DFT results

formula & symmetry & functional & density of states within about 0.2 eV of the Fermi level [states/eV per atom] & mean Fermi velocity [10⁵ m/s] \\
\hline
Mo2Ti & I4/mmm & GGA-PBE & 0.807 & 4.756 \\